Computed values

r2SCAN gives one H trapped in an O vacancy in amorphous InGaZnO4 (H attached to both Zn (1.65 Å) and Ga (1.73 Å), 2.48 Å from the closest O, charge state q = 0) (remark: a learned potential made the glass) a Bader charge of H of -0.41 e.